Calculated properties

* bare, unpassivated (110) InAs, surface In atom (bonded to 3 As, and to O of the adsorbate; 0.6 Å below the adsorbate-free surface's top heavy atom; one of 2 alike) beside the adsorbed product of the step MoO2Cl2 → MoO2Cl* + Cl*, coverage = 0.64/nm2: r2SCAN ΔSCF on r2SCAN+rVV10 geometries (remark: its lab check passed, but had no case like this; its calibration, in a metal, may not carry over; the product may have lower forms) BE(In 3d5/2) relative to E_vac of the surface prior to adsorption (single-line experimental calibration) 449.11 eV
* bare, unpassivated (101̄0) GaN, surface Ga atom (bonded to 3 N, and to N of the adsorbate; level with the adsorbate-free surface's top heavy atom; one of 2 alike) beside the adsorbed product of the step N2H4 → NHNH2* + H* (N2H4 dissociates at a bond to H), coverage = 1.01/nm2: PBEsol ΔSCF on r2SCAN+rVV10 geometries (remark: its lab check passed, but had no case like this; its calibration, in a metal, may not carry over; the product may have lower forms) BE(Ga 2p3/2) relative to E_vac of the surface prior to adsorption (single-line experimental calibration) 1121.72 eV
* gas-phase GaF₃ + SiCl₄ ligand-exchange product complex before dissociation into GaClF₂ and SiCl₃F, spin singlet: PBE0-D3(BJ)//ωB97X-D3(BJ) (remark: not checked against measurements) enthalpy minus the summed enthalpies of the isolated reactants, all at 298 K -114.8 kJ mol⁻¹
* the gas-phase ligand exchange Rh(CH2CHCH2)3 + GeH4 → RhH(CH2CHCH2)2 + GeH3CH2CHCH2: transition-state theory with Eckart tunneling on PBE0-D3(BJ)//ωB97X-D3(BJ) (remark: not checked against measurements; part of the path wasn't followed, so the barrier may be higher) common logarithm of the high-pressure limiting rate coefficient in cm³ molecule⁻¹ s⁻¹ at 100 °C -25.8, common logarithm of the high-pressure limiting rate coefficient in cm³ molecule⁻¹ s⁻¹ at 200 °C -23.3, common logarithm of the high-pressure limiting rate coefficient in cm³ molecule⁻¹ s⁻¹ at 300 °C -21.6, common logarithm of the high-pressure limiting rate coefficient in cm³ molecule⁻¹ s⁻¹ at 400 °C -20.4
* zirconium nitride in Fm3̄m, cubic, stretched along [111] with all other stress components relaxed to a constant 8 GPa hydrostatic pressure, stress and strain in excess of their hydrostatic values: DFT-r2SCAN bond distance r_Zr–N (bond with the largest elongation, ε_tensile = 0%) 2.271 Å, bond distance r_Zr–N (bond with the largest elongation, ε_tensile = 1%) 2.274 Å, bond distance r_Zr–N (bond with the largest elongation, ε_tensile = 2.5%) 2.279 Å, bond distance r_Zr–N (bond with the largest elongation, ε_tensile = 5%) 2.289 Å, bond distance r_Zr–N (bond with the largest elongation, ε_tensile = 7.5%) 2.299 Å, bond distance r_Zr–N (bond with the largest elongation, ε_tensile = 10%) 2.312 Å
* V_O near the HfSiO₄/Si(001) interface, 7.1 Å into the amorphous HfSiO4 from interface 1, the upper (001) face of Si against HfSiO4, total charge 0, reaction: the O vacancy + H2 → 2 H on its cations: r2SCAN+rVV10 (remark: one path at one site in one model; not checked against measurements) ΔE_IS vs. neutral site + H₂(g) -0.34 eV, apparent activation energy relative to the separated neutral site and gas-phase H₂ 0.31 eV, formation energy of the final state from the neutral site and gas-phase H₂ -0.82 eV
* H-decorated V_O near the interface between amorphous Al₂O₃ and the (2̄01) face of β-Ga₂O₃, at a depth of 3.3 Å inside the β-Ga₂O₃, measured from interface 1: HISS (remark: one site in one model; the passivant doesn't stay bonded at the defect; not checked against measurements) passivation reaction energy (negative if exothermic) exchanging atoms with H2 molecules (Fermi level at mid-gap of β-Ga2O3) -0.33 eV
* cleavage of the BBr₃–O(THF) dative bond in gas-phase BBr₃(thf), giving BBr₃ + THF, thf: tetrahydrofuran: CCSD(T)//ωB97X-D3(BJ) (remark: not checked against measurements) bond dissociation energy (BDE) at 0 K 0.89 eV